ordered Sr0.8Ca0.2S in No. 139 by PET-OMat-S (machine-learned potential) → V/N 27.0 Å3/atom
NdPt2Zn3 in P6/mmm by PET-OMat-S (machine-learned potential) → bulk modulus B 110 GPa
KZn4Bi3 in No. 123 by r2SCAN → electronic density of states near the Fermi level (within about 0.2 eV) 0.128 states/eV per atom
NiPd5In4 in C2/m by HSE06 → V/N 18.7 Å3/atom